Computed values

With harmonic phonons in HSE06 (as a correction to r2SCAN's), we obtain for anticotunnite Li$_{2}$O a root-mean-square displacement of O along one axis at 298 K by HSE06 of 0.084 Å and a mean frequency of O's phonons by HSE06 of 372 cm⁻¹.